Calculated properties

At the r²SCAN level, monoclinic Au$_{2}$Ga$_{2}$Pd$_{3}$ (No. 12) (remark: metallic, and in good metals electrons carry most of the heat) shows a B/G ratio of 4.28, a longitudinal wave speed c$_{L}$ of 3.67 km/s, a transverse sound velocity of 1.55 km/s, an average acoustic velocity of 1.75 km/s, a Debye characteristic temperature of 206 K and a κ$_{min}$ of 0.59 W/(m·K).